* the gas-phase dissociative electron attachment e⁻ + Rh(thd)(CO) → Rh(CO) + thd⁻, thd: 2,2,6,6-tetramethyl-3,5-heptanedionato: B2GP-PLYP-D3(BJ)//ωB97X-D3(BJ) (remark: not checked against measurements) thermochemical threshold E$_{th}$(0 K) 0.72 eV
* gas-phase dissociative electron attachment e⁻ + isoprene → CH3CCH2 + C2H3⁻, parent molecule: 2-methyl-1,3-butadiene: ωB97M-V//ωB97X-D3(BJ) (remark: not checked against measurements) thermochemical threshold E$_{th}$(0 K) 4.08 eV
* gas-phase dissociative electron attachment e⁻ + Zr(NMe2)(OH)3 → Zr(OH)3 + NMe2⁻: ωB97M-V//ωB97X-D3(BJ) (remark: not checked against measurements) thermochemical threshold E$_{th}$(0 K) 3.18 eV
* the gas-phase dissociative electron attachment e⁻ + ScH2(OH) → ScH2 + OH⁻: r²SCAN-D4//ωB97X-D3(BJ) (remark: not checked against measurements) thermochemical threshold E$_{th}$(0 K) 3.88 eV
* pyridine-loss channel leading to InH$_3$⁻ in gas-phase DEA to InH$_3$·py, py: pyridine: ωB97M-V//ωB97X-D3(BJ) (remark: not checked against measurements) thermochemical threshold E$_{th}$(0 K) 0.29 eV
* dissociation of an isolated GeF$_2$(OH)$_2$ molecule into GeF(OH)$_2$ and F⁻ upon capture of a free electron: r²SCAN-D4//ωB97X-D3(BJ) (remark: not checked against measurements) thermochemical threshold E$_{th}$(0 K) 1.99 eV
* polar dissociation of an isolated CrOCl$_3$ molecule to CrOCl$_2$⁺ and Cl⁻ by electron impact: CCSD(T)//ωB97X-D3(BJ) (remark: not checked against measurements; some of this molecule's thresholds have a large triples correction; spin-contaminated) thermochemical threshold E$_{th}$(0 K) 9.22 eV
* gas-phase dipolar dissociation e⁻ + Ge(O)H$_2$ → GeH$_2$⁺ (ion–neutral complex) + O⁻ + e⁻: B2GP-PLYP-D3(BJ)//ωB97X-D3(BJ) (remark: not checked against measurements) thermochemical threshold E$_{th}$(0 K) 11.99 eV
* gas-phase dissociative electron attachment e⁻ + ZnHMe → ZnH + CH3⁻: CCSD(T)//ωB97X-D3(BJ) (remark: not checked against measurements) thermochemical threshold E$_{th}$(0 K) 3.18 eV
* the gas-phase dissociative ionization e⁻ + LaCl2(NHMe) → LaCl2⁺ + NHMe + 2 e⁻: ωB97M-V//ωB97X-D3(BJ) (remark: not checked against measurements) thermochemical threshold E$_{th}$(0 K) 9.86 eV
* the gas-phase dissociative ionization e⁻ + SiH3(OAc) → SiH3⁺ + OAc + 2 e⁻: B2GP-PLYP-D3(BJ)//ωB97X-D3(BJ) (remark: not checked against measurements) thermochemical threshold E$_{th}$(0 K) 12.85 eV
* electron-impact cracking of SF$_3$Cl gas to SF$_2$Cl⁺ + F + 2e⁻: CCSD(T)//ωB97X-D3(BJ) (remark: not checked against measurements) thermochemical threshold E$_{th}$(0 K) 11.82 eV